Computed values

| Crystal | System | Theory | Remark | σ(E_f,min + E_m,LR) over samples, q = +2 [eV] |
|---|---|---|---|---|
| O vacancy in amorphous In–Ga–Zn–O with a cation ratio In:Ga:Zn of 10:1:1 | Fermi level at the conduction band minimum, against ½O2 | DFT (r2SCAN) | a learned potential made the glass; not checked against measurements | 0.21 |